{"formula": "rock-salt HfC", "case": "-2.4% (001) biaxial strain", "xc": "PET-OMat-S (machine-learned potential)", "energy relative to the unstrained cell [meV/atom]": 26.82, "mean in-plane stress, positive in tension [GPa]": -15.29}
{"formula": "Ga₅P₂As₂Sb", "sg": "No. 160", "case": "+3% (0001) biaxial strain", "xc": "PBE", "energy relative to the unstrained cell [meV/atom]": 16.86, "mean in-plane stress, positive in tension [GPa]": 3.703}
{"formula": "BaCaMg₄P₄", "sg": "No. 10", "case": "+3% (100) biaxial strain", "xc": "r2SCAN", "remark": "doubtful", "energy relative to the unstrained cell [meV/atom]": 15.99}
{"formula": "CoNiCu", "sg": "No. 5", "case": "-3% (010) biaxial strain", "xc": "MACE-MPA-0 (machine-learned potential)", "energy relative to the unstrained cell [meV/atom]": 22.88, "mean in-plane stress, positive in tension [GPa]": -11.12}
{"formula": "ferroelectric LiTaO₃", "sg": "No. 161", "case": "+1.2% (0001) biaxial strain", "xc": "PBE", "energy relative to the unstrained cell [meV/atom]": 1.864, "mean in-plane stress, positive in tension [GPa]": 2.589}
{"formula": "Ge₃Si", "sg": "No. 156", "case": "-1.5% (0001) biaxial strain", "xc": "LDA", "energy relative to the unstrained cell [meV/atom]": 6.223, "mean in-plane stress, positive in tension [GPa]": -3.229}
{"formula": "Ga₃AlN₂P₂", "sg": "No. 156", "case": "(112̄0) biaxial strain, ε_∥ = +2%, ε_⊥ = 0", "xc": "PET-OMat-S (machine-learned potential)", "energy relative to the unstrained cell [meV/atom]": 9.428, "mean in-plane stress, positive in tension [GPa]": 4.484}
{"formula": "B1 LiCl", "case": "(110) biaxial strain, ε_∥ = +2%, ε_⊥ = 0", "xc": "LDA", "energy relative to the unstrained cell [meV/atom]": 3.645, "mean in-plane stress, positive in tension [GPa]": 1.816}